First-principles data

We ran optB86b-vdW on r2SCAN geometries on Au impurity in molybdenum phosphide [No. 187] (chemical potentials bounded by the elemental phases or spontaneous vacancy formation, competing compounds not considered) (remark: the same calculation in r2SCAN missed its lab check) and found that its equilibrium activation energy of diffusion by P vacancies, from its most stable site (Mo-rich) is 3.43 eV and its equilibrium activation energy of diffusion by P vacancies, from its most stable site (P-rich) is 6.08 eV.